{"compound": "tetragonal WCr3Sb8", "space_group": "P422", "method": "PBEsol+SOC", "remark": "doubtful: it includes the strain energy of another functional's geometry", "energy of mixing ΔE_mix (reference states: CrSb2 and WSb2, both in space group I4/mcm) [meV atom⁻¹]": -10.87}
{"compound": "CrW3Sb8", "space_group": "P422", "method": "HSE06", "remark": "not the ground state; doubtful", "energy of mixing ΔE_mix (reference states: CrSb2 and WSb2, both in space group I4/mcm) [meV atom⁻¹]": -29.94}